DFT results

Compound; Case; Method; Remark; Cu–P bond distance in the adsorbate [Å]; C–P bond distance in the adsorbate [Å]
Cu(P(CH3)3)(acac) adsorbed on Al-terminated θ-CuAl2(001) precovered with 10.9 Al per nm²; 1.83 nm² cell, acac: acetylacetonate; rev-vdW-DF2; "the surface itself rearranges; an adsorbed state may be short-lived; it may split as it lands"; 2.27; 1.83